Simulation summary

Compound  Functional  Length of lattice vector a [Å]  Unit-cell parameter c [Å]  Density [g/cm³]  Mean nearest-neighbor separation [Å]  d<sub>min</sub>(V–first shell) [Å]  Longest V bond length in the first coordination shell [Å]  experiment
rutile VO<sub>2</sub>  DFT-r2SCAN  4.569  2.773  4.757  1.903  1.903  1.927  a = 4.555, c = 2.851 Å (rutile), density = 4.65 g/cm³ (tetragonal, theoretical density)